Crystal & Case & Functional & Remark & Ground-state IAO charge of W [e] \\
\hline
a-SiO2/a-InGaZnO4 stack & added W atom (bonded to 5 O at 1.74 to 2.22 Å; 6.2 Å into the amorphous InGaZnO4 from the interface) at W on Ga's site with added H (charge +4; 6.8 Å into the amorphous InGaZnO4 from the interface) in a stack & hybrid DFT (HSE06) & one small model of the interface; includes a wider rearrangement of the stack; an unsure alignment & 2.02 \\